Calculated properties

formula & symmetry & functional & result \\
\hline
Ni2GeO4 & Fd-3m & LDA+U, by the generalised Bloch theorem & GBT spin-spiral energy gain ΔE vs. the lowest collinear state 0.7 meV per magnetic atom; spin-spiral wavelength λ (generalised Bloch theorem) 10 Å \\
Cu$_{2}$Zn$_{3}$NiV$_{4}$O$_{16}$ & C2/m & LDA+U, by the generalised Bloch theorem & GBT spin-spiral energy gain ΔE vs. the lowest collinear state 1.7 meV per magnetic atom; spin-spiral wavelength λ (generalised Bloch theorem) 15 Å \\
LiCa2Mn2P3 & Cmcm & LDA+U, by the generalised Bloch theorem & GBT spin-spiral energy gain ΔE vs. the lowest collinear state 6.1 meV per magnetic atom; spin-spiral wavelength λ (generalised Bloch theorem) 16 Å \\
Mo$_{8}$O$_{21}$ & R$\bar{3}$m & LDA+U, by the generalised Bloch theorem & GBT spin-spiral energy gain ΔE vs. the lowest collinear state 14.8 meV per magnetic atom; spin-spiral wavelength λ (generalised Bloch theorem) 17 Å \\
Y2MnNi2Ge5 & Ibam & LDA, by the generalised Bloch theorem & GBT spin-spiral energy gain ΔE vs. the lowest collinear state 0.0 meV per magnetic atom \\
CaCu$_{3}$O$_{4}$ & Pm$\bar{3}$n & LDA+U, by the generalised Bloch theorem & GBT spin-spiral energy gain ΔE vs. the lowest collinear state 0.0 meV per magnetic atom \\
WFePt$_{2}$ & I4/mmm & LDA, by the generalised Bloch theorem & GBT spin-spiral energy gain ΔE vs. the lowest collinear state 0.0 meV per magnetic atom \\
MnFeF$_{5}$ & C2/c & LDA+U, by the generalised Bloch theorem & GBT spin-spiral energy gain ΔE vs. the lowest collinear state 2.6 meV per magnetic atom; spin-spiral wavelength λ (generalised Bloch theorem) 12 Å \\